Simulation summary

Compound & Space group & Functional & Remark & Formation energy [eV/atom] \\
\hline
RuCu4Au4 & I4/mmm & hybrid DFT (HSE06) & doubtful: it includes the strain energy of another functional's geometry & 0.13 \\
KTl₂AgH₄ & Imm2 & DFT (r2SCAN) & - & 0.12 \\
BaCaF₂ & R-3m & SOGGA & doubtful: it includes the strain energy of another functional's geometry & -2.87 \\
Ti₄Mn₁₆Al₃Ga & P-43m & PET-OMat-S (machine-learned potential) & - & -0.26 \\
SrCaN4 & C2 & DFT (r2SCAN) & - & -0.61 \\
Ru₃Ir₃Co & R3m & DFT-PBEsol & - & 0.02 \\
SrPtCuAs2 & P4/nmm & DFT (r2SCAN) & - & -0.77 \\
Mg2La3Cd & Amm2 & DFT (r2SCAN) & - & -0.13 \\
MgAgCu₂ & I4/mmm & DFT-PBEsol & - & -0.04 \\
Ca5Pd4Ag & P4/mmm & hybrid DFT (HSE06) & doubtful: it includes the strain energy of another functional's geometry & -0.66 \\
FeGa₂Al₆ & P-62m & SevenNet-l3i5 (machine-learned potential) & - & -0.18 \\
TiPtS3Te & P3m1 & rev-vdW-DF2 & - & -0.85 \\
CaCr2O6 & C2/m & DFT-PBEsol & - & -2.19 \\
Ag2CdSiTe4 & I-42m & DFT-PBEsol & - & -0.10 \\
MgYIr₄ & F-43m & DFT (LDA) & - & -0.51 \\
Cs₂NiBrCl₅ & I4mm & PET-OMat-S (machine-learned potential) & - & -1.34 \\